formula	symmetry	system	theory	remark	magnetization M [Bohr magnetons per atom]
Mn4 Sc1 Ti1	F-43m, cubic	-	DFT (r2SCAN)	doubtful	0.6
Ce1 P1 Pd1	P6_3/mmc, hexagonal	-	HISS	-	0.3
Er1 Mg4 Sr1	I-4m2, tetragonal	-	r2SCAN+SOC	-	0.5
Au2 In1 Ni1	I-4m2, tetragonal	lattice fixed to that of Au2AgIn	WC	-	0.0